DFT results

Calculations on Sc2InGaN4 in Pmm2 with PW91 (remark: doubtful: it includes the strain energy of another functional's geometry) yield a mixing energy relative to ScInN$_2$ and ScGaN$_2$ in the Pmmn structure of 30.93 meV per atom.